B-Gd2O3
functional: Boltzmann equation in r2SCAN
remark: without scattering by spins
max/min LTC anisotropy at room temperature (DFT-r2SCAN + BTE): 1.32
κ_lat along the lowest-conductivity axis (T = 300 K, BTE, r²SCAN): 2.43 W/m-K
avg. lattice thermal conductivity (LTC) at room temperature with the r2SCAN meta-GGA: 2.9 W/m-K
observed: Gd2O3 (Ia-3): thermal conductivity 0.1 W/(cm K)